Q: What does PET-OMat-S (machine-learned potential) give for the (10-10) surface plane of nickel molybdenum phosphide NiMoP2 in P63/mmc (film 5.8 angstroms in thickness)?
A: The surface energy per unit area is 1.50 J/m^2.

Q: What does MACE-MPA-0+D3(BJ) (machine-learned potential) give for the (100) surface plane of indium scandium oxide InScO3 in C2/m (film 11.5 angstroms in thickness)?
A: The surface energy per unit area is 1.20 J/m^2.

Task: estimate the DFT-PBEsol result for the (110) surface plane of zinc-blende GaN (film 6.4 angstroms in thickness).
Answer: surface energy per unit area 1.92 J/m^2

Q: What does LAK give for the (110) surface plane of Li4NH in I41/a (film 8.5 angstroms in thickness) (remark: doubtful: it includes the strain energy of another functional's geometry)?
A: The surface energy per unit area is 0.84 J/m^2.

Task: estimate the DFT-PBE result for the (010) surface plane of Nb2AsP in Imm2 (film 5.1 angstroms in thickness) (remark: doubtful: it includes the strain energy of another functional's geometry).
Answer: surface energy per unit area 2.49 J/m^2

Task: estimate the DFT-PBEsol result for the (11-20) surface of Ga3As2Sb in P3m1 (4.1 Å film).
Answer: surface energy per unit area 0.49 J/m^2

Task: estimate the PBE+D4 result for the (11-20) surface of CuPt-ordered In2PAs in R3m (6.3 Å film) (remark: doubtful: it includes the strain energy of another functional's geometry).
Answer: surface energy per unit area 0.75 J/m^2

Task: estimate the AM05 result for the (100) surface of RuO2 in P42/mnm (11.2 Å film) (remark: doubtful: it includes the strain energy of another functional's geometry).
Answer: surface energy per unit area 1.59 J/m^2

Q: What does DFT-r2SCAN give for the (100) surface plane of Ga3As2P in I-4m2 (film 10.0 angstroms in thickness)?
A: The surface energy per unit area is 0.78 J/m^2.

Q: What does DFT-r2SCAN give for the (11-20) surface plane of AlBN2 in P3m1 (film 10.0 angstroms in thickness)?
A: The surface energy per unit area is 1.06 J/m^2.

Task: estimate the PET-OMAD-S (machine-learned potential) result for the (100) surface plane of zirconium titanium oxide ZrTi2O in Cmmm (film 9.3 angstroms in thickness).
Answer: surface energy per unit area 1.68 J/m^2

Task: estimate the SevenNet-l3i5 (machine-learned potential) result for the (100) surface plane of PNbS4 in I-4 (film 8.4 angstroms in thickness) (remark: doubtful: the cells may differ in a second way, such as a distortion that only some of them made, so their differences needn't come from the stated change).
Answer: surface energy per unit area 0.37 J/m^2

Q: What does PET-OMAD-S (machine-learned potential) give for the (010) surface plane of Ti6C5N in C2/m (film 4.5 angstroms in thickness)?
A: The surface energy per unit area is 4.15 J/m^2.

Q: What does MACE-MPA-0 (machine-learned potential) give for the (010) surface plane of Ti5C2N3 in Immm (film 8.5 angstroms in thickness)?
A: The surface energy per unit area is 1.73 J/m^2.

Q: What does DFT-PBE give for the (001) surface plane of B1 ZnO (film 8.5 angstroms in thickness) (remark: doubtful: it includes the strain energy of another functional's geometry)?
A: The surface energy per unit area is 0.69 J/m^2.

Q: What does DFT (LDA) give for the (110) surface plane of intermetallic CoNiAl2 in P4/mmm (film 9.9 angstroms in thickness)?
A: The surface energy per unit area is 2.14 J/m^2.